Calculated properties

Q: What does DFT-r2SCAN give for Ge substituting for Cu in delafossite YCuO2 (R-3m) (1 in 7)?
A: The net μ_spin per cell is 1 Bohr magnetons.

Q: What does MACE-MPA-0 (machine-learned potential) give for the (10-11) surface of Y2Pt6P (R-3m) (14.0 Å film)?
A: The γ_surf is 1.2 J/m^2.

Q: What does DFT-r2SCAN give for the (010) surface of ZrGeO4 (P21/c) (4.7 Å film)?
A: The γ_surf is 1.2 J/m^2.

Task: estimate the optB86b-vdW result for Ta substituting for Hf in HfTiNi2Ge4 (P4mm) (1 in 4) (remark: doubtful: it includes the strain energy of another functional's geometry).
Answer: energy of substitution 1.1 eV

Q: What does DFT-PBEsol give for tetragonal La₃Al₂O₇ (I4/mmm, #139)?
A: The mean density of states in a window of roughly ±0.4 eV centred on EF is 0.227 states/eV per atom.

Q: What does DFT-PBEsol give for the (100) surface of tetragonal TiNiSi₂ (P4/nmm, #129) (10.7 Å thick layer)?
A: The γ_surf is 2.3 J/m^2.

Task: estimate the DFT-r2SCAN result for a substitutional Ga impurity at the In site (12-fold site) in hexagonal BaPt₄In₆ (P6̄m2, #187) (1 of 18 replaced).
Answer: mean density of states in a window of roughly ±0.4 eV centred on EF 0.336 states/eV per atom

Task: estimate the DFT-PBEsol result for a neutral Rb vacancy (site 2 of 2) in monoclinic Rb₂KTlBr₄ (P2/m, #10) (32-site supercell) (remark: doubtful: the moment doesn't fit the electron count, so bands are partly filled on this k-mesh).
Answer: net μ_spin per cell 0.735 Bohr magnetons and maximum local spin moment 0.049 Bohr magnetons

Task: estimate the TM result for orthorhombic MnWFeB₂ (Cmmm, #65).
Answer: magnetic moment per atom 0.5 Bohr magnetons per atom

Task: estimate the OFR2 result for CaZn2Al2 (P4/nmm) (remark: doubtful).
Answer: mean density of states in a window of roughly ±0.2 eV centred on EF 0.327 states/eV per atom

Task: estimate the DFT-r2SCAN result for Tl6SBr4 (P4/mnc).
Answer: calculated largest spacing between adjacent energy levels near the Fermi level 2.019 eV and calculated HOMO-LUMO gap 2.019 eV

Task: estimate the DFT-r2SCAN result for hexagonal Sc₆CuTeSe (P6̄, #174).
Answer: shear sound speed (polycrystalline) 3.180 km s⁻¹ and Debye temperature from elastic constants 381.4 K

Q: What does DFT-r2SCAN give for the (100) surface of monoclinic Mg₄Pt₂Ga₃ (C2/m, #12) (13.6 Å thick layer)?
A: The γ_surf is 1.0 J/m^2.

Task: estimate the MS-PBEl result for rhombohedral IrPd₃Al₄ (R3, #146).
Answer: mean density of states in a window of roughly ±0.4 eV centred on EF 0.383 states/eV per atom

Task: estimate the DFT-r2SCAN result for a substitutional Si impurity at the Ge site (12-fold site) in rhombohedral Ta₈Ge₅ (R3̄m, #166) (1 of 10 replaced).
Answer: energy of substitution -0.4 eV

Q: What does DFT-r2SCAN give for orthorhombic TaNbO₅ (Pmc2₁, #26)?
A: The average distance d_avg from Nb to the 5 nearest atoms is 1.926 Å.

Task: estimate the AM05 result for ZrNb2MoN4 (P3m1).
Answer: mean density of states in a window of roughly ±0.4 eV centred on EF 0.371 states/eV per atom

Q: What does MACE-MPA-0 (machine-learned potential) give for the (001) surface of orthorhombic LaFeSi₂ (Cmcm, #63) (4.0 Å thick layer)?
A: The γ_surf is 1.3 J/m^2.

Q: What does MS-B86bl give for a neutral Mg vacancy (next to 1 La, 6 Mg and 3 Rh) in triclinic Mg₉LaRh₃ (P1̄, #2) (26-site supercell)?
A: The mean density of states in a window of roughly ±0.4 eV centred on EF is 0.531 states/eV per atom.

Task: estimate the r2SCAN+rVV10 result for the (100) surface of orthorhombic ruthenium diboride (8.6 Å thick layer).
Answer: mean density of states in a window of roughly ±0.2 eV centred on EF 0.272 states/eV per atom

Q: What does MGGAC give for monoclinic Mg₃Se₂Te (Cc, #9) (remark: doubtful)?
A: The harmonic mean of the directional hole effective masses is 1.024 mₑ.

Q: What does DFT-PBEsol give for the (112̄0) surface of rhombohedral CaHgBr₂ (R3̄m, #166) (18.7 Å thick layer) (remark: doubtful: the cells may differ in a second way, such as a distortion that only some of them made, so their differences needn't come from the stated change)?
A: The E_vac − E_CBM is 2.7 eV.

Q: What does DFT-HSE06 give for the (110) surface of Heusler TiPd₂In (6.7 Å thick layer) (remark: doubtful: it includes the strain energy of another functional's geometry)?
A: The γ_surf is 1.4 J/m^2.

Q: What does r2SCAN+SOC give for a neutral Ge-on-Rh antisite (site 2 of 3) in Sr2MgRh4Ge3 (P-4m2) (30-atom cell)?
A: The mean density of states in a window of roughly ±0.4 eV centred on EF is 0.441 states/eV per atom.